Computed values

- amorphous SiCN:H with a hydrogen content of 39 at.% (simulation cell Si₃₆N₂₂C₂₈H₅₄), reaction Si-C + CH3OH → Si-OCH3 + H-C of one molecule with one Si-C bond, 1.92 Å bond selected for a low-energy activated complex, first shell of 2 N and 2 C for the attacked Si, 1 H and 3 Si for the leaving C, Si–C–neighbor angles 93°, 102°, 146°: PBE0-D3(BJ) on r2SCAN+rVV10 geometries (remark: the glass is a bond-switching model) calculated HOMO–LUMO gap at Γ of the initial molecule-free cell 5.49 eV, calculated cell bandgap at the Γ point with the molecule adjacent, prior to reaction 5.57 eV, calculated zone-centre energy gap of the cell at the reaction's saddle point 5.51 eV, calculated product-state energy gap of the cell at the Gamma point 5.54 eV
- amorphous Si₄₀O₄₀N₁₈C₁₀H₁₄ cell representing SiOCN with 11 at.% H, reaction Si-N + H2O → Si-OH + H-N of one molecule with one Si-N bond, one typical scissile bond of 1.73 Å, first coordination shell of the attacked Si: 2 O, 1 N, 1 C, of the leaving N: 3 Si at 116° and 118° from the bond: r2SCAN+rVV10 (remark: the glass is a bond-switching model) calculated HOMO–LUMO gap at Γ of the initial molecule-free cell 4.68 eV, calculated cell bandgap at the Γ point with the molecule adjacent, prior to reaction 4.61 eV
- Si₂₂C₂₂O₃₃H₆₆ model of organosilicate glass (SiCOH) with a methyl-to-silicon ratio of 1, reaction Si-CH3 + H2O → Si-OH + CH4 of one molecule with one Si-CH3 bond, 1.85 Å bond selected for a low-energy activated complex, first shell of 2 O and 2 C for the attacked Si, 3 H and 1 Si for the leaving C, Si–C–neighbor angles 111°, 111°, 113°: r2SCAN+rVV10 (remark: the glass is a bond-switching model) calculated HOMO–LUMO gap at Γ of the initial molecule-free cell 5.89 eV, calculated cell bandgap at the Γ point with the molecule adjacent, prior to reaction 5.85 eV, calculated zone-centre energy gap of the cell at the reaction's saddle point 5.49 eV, calculated product-state energy gap of the cell at the Gamma point 5.93 eV
- Si₂₇C₁₈O₄₅H₅₄ model of porous organosilicate glass (SiCOH) with two methyls for every three silicon atoms, reaction Si-O + H2 → Si-H + H-O of one molecule with one Si-O bond, single typical site: bond length 1.61 Å, Si under attack with 4 O neighbors, departing O with 2 Si neighbors and a bond angle of 143°: PBE0-D3(BJ) on r2SCAN+rVV10 geometries (remark: the glass is a bond-switching model) calculated HOMO–LUMO gap at Γ of the initial molecule-free cell 7.70 eV, calculated cell bandgap at the Γ point with the molecule adjacent, prior to reaction 7.72 eV, calculated zone-centre energy gap of the cell at the reaction's saddle point 6.67 eV, calculated product-state energy gap of the cell at the Gamma point 7.61 eV
- amorphous Si2N2O, reaction Si-N + H2 → Si-H + H-N of one molecule with one Si-N bond, at one 1.75 Å bond picked as typical, with the attacked Si bonded to 1 O and 3 N, and the leaving N to 3 Si at angles of 119° and 132° to the bond: r2SCAN+rVV10 (remark: a learned potential made the glass; the highest of 2 saddles) calculated zone-centre energy gap of the cell at the reaction's saddle point 3.63 eV
- amorphous SiBCN with 8% H (modelled as Si28B24N54C8H10), reaction B-C + H2O → B-OH + H-C of one molecule with one B-C bond, at one 1.42 Å bond picked for a low transition state, with the attacked B bonded to 1 N and 1 C, and the leaving C to 1 B and 2 Si at angles of 117° and 125° to the bond: PBE0-D3(BJ) on r2SCAN+rVV10 geometries (remark: the glass is a bond-switching model; this glass's gap and easiest reactions may be those of defects) calculated HOMO–LUMO gap at Γ of the initial molecule-free cell 4.09 eV
- vitreous Al₂O₃, reaction Al-O + H2 → Al-H + H-O of one molecule with one Al-O bond, one scissile bond of 1.72 Å selected for a low-lying transition state, with 4 O around the target Al and 3 Al around the leaving O, whose other bonds are at 127° and 148° to it: PBE0-D3(BJ) on r2SCAN+rVV10 geometries (remark: a learned potential made the glass) calculated HOMO–LUMO gap at Γ of the initial molecule-free cell 6.23 eV, calculated cell bandgap at the Γ point with the molecule adjacent, prior to reaction 6.14 eV
- vitreous Hf₂Si₂O₅N₂, reaction Hf-O + H2O → Hf-OH + H-O of one molecule with one Hf-O bond, one representative reaction site, r(Hf–O) = 2.11 Å, first shell of attacked Hf: 4 O + 2 N, of leaving O: 1 Si + 2 Hf, at 97° and 100° from the O–Hf bond: r2SCAN+rVV10 (remark: a learned potential made the glass; the attacked bond doesn't fully break) calculated product-state energy gap of the cell at the Gamma point 3.40 eV